Calculated properties

## Cd2Na14O9 in P-3, fluorine at the oxygen position, under growth conditions most conducive to the defect, on the 1a site at (0, 0, 0)
r2SCAN with HSE06 band edges results
charge-state +1 formation energy (E_F at the VB maximum): -1.59 eV
charge-state 0 formation energy (E_F at the VB maximum): 1.21 eV

## BiB2O4F in P32, antisite oxygen on the fluorine sublattice, optimal growth conditions for forming the defect
r2SCAN with HSE06 band edges results
remark: further charges may be stable
charge-state 0 formation energy (E_F at the VB maximum): 1.54 eV
charge-state -1 formation energy (E_F at the VB maximum): 3.20 eV

## NASICON-type RbSn2P3O12, interstitial tin, optimal growth conditions for forming the defect
r2SCAN with HSE06 band edges results
remark: further charges may be stable
charge-state +4 formation energy (E_F at the VB maximum): -5.74 eV
charge-state +3 formation energy (E_F at the VB maximum): -4.70 eV
charge-state +2 formation energy (E_F at the VB maximum): -3.79 eV
charge-state +1 formation energy (E_F at the VB maximum): 0.38 eV
charge-state 0 formation energy (E_F at the VB maximum): 3.52 eV

## Bi2La4O9 in P1, interstitial oxygen, optimal growth conditions for forming the defect
r2SCAN with HSE06 band edges results
remark: further charges may be stable
charge-state -2 formation energy (E_F at the VB maximum): 2.46 eV

## hexagonal CdSe, hydrogen at an interstitial site, optimal growth conditions for forming the defect
r2SCAN+rVV10 with HSE06 band edges results
remark: further charges may be stable
charge-state +1 formation energy (E_F at the VB maximum): 0.68 eV
charge-state -1 formation energy (E_F at the VB maximum): 3.74 eV

## Sr5P8 in C2/m, arsenic at the phosphorus position, 4i, frac. coords. 0.29 0 0.74, growth conditions minimizing the defect's E_form
r2SCAN+rVV10 with HSE06 band edges results
charge-state +2 formation energy (E_F at the VB maximum): 0.72 eV
charge-state +1 formation energy (E_F at the VB maximum): 0.29 eV
charge-state 0 formation energy (E_F at the VB maximum): 0.03 eV
charge-state -1 formation energy (E_F at the VB maximum): 2.14 eV
charge-state -2 formation energy (E_F at the VB maximum): 4.40 eV

## La4Si2O7S3 in I41/amd, P on Si's site, in the growth that favours it most
r2SCAN with HSE06 band edges results
remark: further charges may be stable
charge-state +1 formation energy (E_F at the VB maximum): -1.25 eV
charge-state -1 formation energy (E_F at the VB maximum): 4.84 eV

## SrRa2Se3 in P-3m1, vacant radium site, optimal growth conditions for forming the defect
r2SCAN+rVV10 with HSE06 band edges results
charge-state +4 formation energy (E_F at the VB maximum): 1.99 eV
charge-state +3 formation energy (E_F at the VB maximum): 1.70 eV
charge-state +2 formation energy (E_F at the VB maximum): 1.69 eV
charge-state +1 formation energy (E_F at the VB maximum): 2.38 eV
charge-state 0 formation energy (E_F at the VB maximum): 3.25 eV
charge-state -1 formation energy (E_F at the VB maximum): 3.30 eV